solid Hf(C7H14NO)4 (C7H14NO has SMILES CC(C)N=C([O-])C(C)C), molecular crystal, SG P-1, 4 f.u./primitive cell, hypothetical packing modeled on the Zr analog by r2SCAN+rVV10//rev-vdW-DF2 (remark: the same calculation in rev-vdW-DF2 missed its lab check on differences between like compounds) -> static sublimation energy without vibrational contributions 160.2 kJ/mol, latent heat of sublimation at 298 K, estimated by subtracting 2RT from the static energy 155.2 kJ/mol
gaseous BH2(NHMe), name: (methylamino)borane by G0W0@ωB97X-D3(BJ)//ωB97X-D3(BJ) (remark: not checked against measurements) -> ionisation energy of occupied level 8, counted from the highest, degenerate levels grouped 22.5 eV, ionisation energy of occupied level 9, counted from the highest, degenerate levels grouped 28.1 eV
hydroxylated monoclinic HfO2(001), with 7.6 bridging OH per nm², Cl atom (in Cl5Si2; bonded to Si; Cl-Si 2.23 Å) of the adsorbed product of the step O-H* + Si2Cl6 → O-Si(SiCl3)Cl2* + HCl (SiCl3 = trichlorosilyl), coverage 0.95 per nm² by HSE06 ΔSCF on r2SCAN+rVV10 geometries (remark: its lab check passed, but had no case like this; the product may have lower forms) -> E_B(Cl 2p3/2) (adsorbate-free surface E_vac = 0, calibrated to one experimental line) 203.19 eV
OH-terminated α-cristobalite SiO2(101) with 4.9 single Si-OH groups per nm², band of the rock of CH3 bonded to Si (the highest in wavenumber of 3 such; 3 modes per cell) at the reacting site before the step O-SiMe3* + InMe3 → O-InMe2* + SiMe4 (earlier: SiMe3(NMe2) binds at O-H and loses NMe2 as HNMe2), computational cell 1.6 nm² in area by PBEsol (remark: not checked against measurements; rough, from few k-points) -> in-plane IR intensity per cell (x + y) 370 km/mol
ZnO (space group P6_3mc) doped with 5.9×10²⁰ cm⁻³ of Mo replacing 1.39% of the Zn atoms, neutral impurities periodically arranged on sites of 3m symmetry, undoped crystal's r2SCAN cell dimensions, no spin-orbit interaction by r2SCAN (remark: the same calculation in HSE06 missed its lab check; the Fermi level is uncertain) -> Fermi level with the valence band maximum set to zero 2.414 eV, doping-induced increase in optical bandgap 1.317 eV
ZrO2(-111) (monoclinic, hydroxylated, bridging OH at 4.5 nm⁻²), Hf atom (in Cl2Hf; bonded to 2 Cl, and to 4 O of the surface) of the adsorbed product of the step O-H* + O-HfCl3* → (O)2HfCl2* + HCl (earlier: HfCl4 binds at O-H and loses Cl as HCl), surface coverage 0.75 nm⁻² by PBEsol ΔSCF on r2SCAN+rVV10 geometries (remark: its lab check passed, but had no case like this; its calibration, in a metal, may not carry over; the product may have lower forms; less sure for a transition metal in a compound) -> E_B(Hf 4f7/2) (adsorbate-free surface E_vac = 0, calibrated to one experimental line) 20.17 eV
reactant complex of the gas-phase abstraction Sc(Me-amd)3 + H → Sc(CH3NC(CH3)NCH2)(Me-amd)2 + H2, doublet; Me-amd: N,N'-dimethylacetamidinate by PW6B95-D3(BJ)//ωB97X-D3(BJ) (remark: not checked against measurements) -> enthalpy at 298 K with respect to the infinitely separated reactants -3.9 kJ/mol
a-InGaZnO (In:Ga:Zn = 5:1:3), O atom (bonded to 2 In and 2 Zn; 3.22 Å from the defect) at an O vacancy with one H 3.8 Å away (charge -1; as H on metal; the missing O was bonded to 1 Ga and 2 Zn; the metals nearest to the vacant site are In at 1.6 Å, In at 1.8 Å, Zn at 1.9 Å, Zn at 3.5 Å and In at 3.6 Å) by r2SCAN (remark: such values missed their lab check; a learned potential made the glass; it may ionize in a larger cell; metals trap two of the electrons, and in HSE06 such forms are almost never as stable as charge +1) -> ¹⁷O NMR quadrupolar coupling parameter C_Q 3.10 MHz, asymmetry parameter of the nuclear quadrupole interaction 0.54
(V_N + 2H) defect near the interface of Al2O3 with the GaN(0001) substrate, Ga-face GaN(0001)/Al2O3, interface no. 1, 4.1 Å on the GaN side by HISS (remark: one site in one model; the same calculation in HSE06 missed its lab check) -> defect transition level (+3/+1) above E_V of GaN 1.28 eV, defect transition level (+1/-1) above E_V of GaN 3.70 eV
glassy GeSe, reaction Ge-Se + CH3OH → Ge-OCH3 + H-Se of one molecule with one Ge-Se bond, at one 2.58 Å bond picked as typical, with the attacked Ge bonded to 2 Se and 1 Ge, and the leaving Se to 3 Ge at angles of 92° and 93° to the bond by transition-state theory on r2SCAN+rVV10 (remark: not checked against measurements; a learned potential made the glass; other bonds change too; includes a lasting rearrangement of the glass; no tunnelling or back reaction) -> log₁₀ of the pseudo-first-order rate constant per bond in s⁻¹, in equilibrium with gas at 1 bar and 400 °C -11.1, log₁₀ of the pseudo-first-order rate constant per bond in s⁻¹, in equilibrium with gas at 1 bar and 900 °C -4.9
MgAl2O4 spinel (Fd-3m), interstitial Pd by HSE06 -> r_min(Pd–O), charge state q = +3 1.98 Å, r_min(Pd–O), charge state q = +2 2.03 Å, r_min(Pd–O), charge state q = +1 1.87 Å, r_min(Pd–O), charge state q = 0 1.90 Å, r_min(Pd–O), charge state q = -2 2.21 Å
Si0.5Ge0.5(100), with OH on each dimer's Si and H on its Ge, on alternate sides of the row, Zn atom (in C2H5Zn; bonded to C, and to O and Ge of the surface) of reacted ZnEt2 (split into C2H5Zn (on Ge and O) and C2H5 (on Si)), coverage 0.82 per nm² by r2SCAN+rVV10 (remark: one random arrangement of the alloy; other products may be lower) -> r(Zn-C) 1.95 Å, zinc–oxygen bond distance to the surface 2.22 Å, zinc–germanium bond distance to the surface 2.34 Å, vertical offset Δz from the highest non-H atom of the pre-adsorption surface 0.7 Å
S-substituted N dangling bond with two Si back-bonds near the Si3N4/polar GaN interfaces, 2.7 Å into amorphous Si3N4 from interface 1 (Ga face, (0001), of GaN) by TASK (remark: one site in one model; one charge is only metastable; the glass itself may hold the carrier; the same calculation in HSE06 missed its lab check) -> defect transition level (+1/0) above E_V of GaN 0.18 eV
amorphous InGaZnO4 quenched at 270 K/ps, Zn atom (bonded to 4 O; 3.98 Å from the defect) at interstitial H (charge +1; as a hydroxyl; nearest metals Zn at 2.6 Å, In at 2.6 Å, In at 2.7 Å, Zn at 2.9 Å and Ga at 3.2 Å) by HSE06 on r2SCAN geometries (remark: such values missed their lab check; a learned potential made the glass; includes a lasting rearrangement of the glass) -> ⁶⁷Zn quadrupolar coupling constant C_Q 25.4 MHz
rs-CaO (16-f.u. supercell, 4 Ca replaced with Ba), one special quasirandom structure, stress-free by HSE06 on r2SCAN+rVV10 geometries (remark: not checked against measurements) -> ΔE_mix vs. 0.75 CaO + 0.25 BaO, both rock salt 184.3 meV per formula unit
a-In-Ga-O (cation ratio In:Ga = 2:1), O atom (bonded to 3 In; 3.43 Å from the defect) at an O vacancy with one H 4.1 Å away (charge -1; as H on metal; the missing O was bonded to 1 In and 2 Ga; the metals nearest to the vacant site are In at 1.6 Å, In at 1.6 Å, In at 2.9 Å, In at 3.2 Å and Ga at 3.5 Å) by LAK on r2SCAN geometries (remark: such values missed their lab check; a learned potential made the glass; metals trap two of the electrons, and in HSE06 such forms are almost never as stable as charge +1; the sign means little, as η is near 1) -> ¹⁷O NMR quadrupolar coupling parameter C_Q -3.97 MHz
a-InGaZnO (In:Ga:Zn = 1:3:2), O atom (bonded to 3 Ga; 2.74 Å from the defect) at interstitial H (charge -1; as a hydroxyl; nearest metals Ga at 2.4 Å, Ga at 2.7 Å, Ga at 2.7 Å, Zn at 2.7 Å and Zn at 2.7 Å) by HSE06 on r2SCAN geometries (remark: such values missed their lab check; a learned potential made the glass; metals trap two of the electrons, and in HSE06 such forms are almost never as stable as charge +1; includes a lasting rearrangement of the glass) -> ¹⁷O NMR quadrupolar coupling parameter C_Q 6.53 MHz
a-Ga-Zn-O (cation ratio Ga:Zn = 1:5), Zn atom (bonded to 4 O; 3.03 Å from the defect) at interstitial H (charge -1; as H on metal; nearest metals Zn at 1.5 Å, Zn at 2.0 Å, Zn at 2.7 Å, Zn at 2.8 Å and Zn at 3.0 Å) by r2SCAN (remark: such values missed their lab check; a learned potential made the glass; usually not the lowest form at this charge) -> ⁶⁷Zn quadrupolar coupling constant C_Q 27.0 MHz, asymmetry parameter of the nuclear quadrupole interaction 0.24
the reaction CH3OH* → CH3* + OH* on Ru(0001) precovered with 1.3 hfac per nm², 1.59 nm² cell, hfac: hexafluoroacetylacetonate by rev-vdW-DF2 (remark: not checked against measurements) -> energy change of the surface reaction, each species adsorbed on its own -0.72 eV
H_i in a-In-Si-O (In:Si = 14:1), 152-atom model no. 6 by HSE06 (relaxed in HSE06) + transition-state theory with r2SCAN prefactors (remark: a learned potential made the glass; the activation energy is too high, to judge by measurements on In-Ga-Zn oxides) -> activation energy E_a for diffusion of the defect with charge +1 between 100 and 400 °C 1.31 eV, log10 of the diffusion pre-exponential factor D_0 in cm²/s, charge state +1, 100 to 400 °C -1.1
a-Ga-Zn-O (cation ratio Ga:Zn = 1:2), O atom (neighbours Zn at 1.91 Å (which has 4 O), Zn at 1.93 Å (4 O), Zn at 2.02 Å (4 O), Zn at 2.03 Å (4 O)), pristine, quenched model 7, 1 eV broadening, energies calibrated against the measured ZnO peak by r2SCAN with half a core hole (remark: such values missed their lab check; a learned potential made the glass) -> onset energy of the oxygen K-edge NEXAFS spectrum at the 0.25 Mb level 532.22 eV, O K-edge XAS centroid (528–548 eV) 539.01 eV, O K-edge XAS peak position (1st of 3 peaks) 536.8 eV, E_peak (O K-edge XAS, 2nd of 3 peaks) 544.4 eV, energy of the 3rd of 3 absorption maxima at the oxygen K edge 546.6 eV
interstitial O near the interface of SiO2 on GaN(1-100), 0.5 Å into the amorphous SiO2 from interface 1, bonded to 2 Si at charge 0 by TASK (remark: one site in one model; shallow levels aren't counted; the defect moves or rebonds away from this site) -> thermodynamically stable charge state for all Fermi levels in the GaN gap 0.00 e
RuSi (No. 221), copper diffusing by the vacancy mechanism, occupying the Si lattice site, associated with a missing Si atom by optB86b-vdW on r2SCAN geometries (remark: the same calculation in r2SCAN missed its lab check; may not be converged with the cell's size) -> activation energy of diffusion at a fixed vacancy concentration 2.25 eV
the reaction HCOOH* → HCOO* + H* on Rh(111) precovered with 1.9 (EtCp) per nm², 1.57 nm² cell by harmonic transition-state theory on RPBE//rev-vdW-DF2 (remark: the reactant is unbound in this method, so this means little) -> 200 °C forward rate constant, log10(k/s⁻¹) 12.3, 300 °C forward rate constant, log10(k/s⁻¹) 12.5, 400 °C forward rate constant, log10(k/s⁻¹) 12.6